DFT-PBEsol predicts that the (11-20) surface of SnSiGe2 [R3m] (8.2 Å film, hydrogen-capped) has an ionization potential of 4.52 eV.